DFT-PBEsol predicts that a neutral Ir vacancy in Ir2Al3 in P-3m1 (45-atom cell, Al-rich) has an E_form of -0.30 eV.
PET-MAD-S 1.6 (machine-learned potential) predicts that a neutral Sn vacancy in Cd3SnSe4 in #123 (32-atom supercell, referenced to the pure elements) has an E_form of 0.50 eV.
DFT-PBEsol gives neutral H at an interstitial site in Ta6WC7 in #2 (42-atom supercell, referenced to the pure elements) (remark: doubtful: it relaxed to a cell whose proportions differ from the given one's by over 8%) an E_form of 1.87 eV.
DFT-PBEsol gives a neutral Pd vacancy (next to 2 In, 2 La and 8 Pd) in LaPd6In in #123 (32-atom supercell, referenced to the pure elements) an E_form of 1.25 eV.